Simulation summary

[r2SCAN+rVV10] LiF2 (Cmce), on the lattice of AgF2: density of states N(E) averaged over approximately EF ± 0.4 eV = 1.365 states/eV per atom, maximum phonon frequency at Γ (simulation cell) = 482.9 cm⁻¹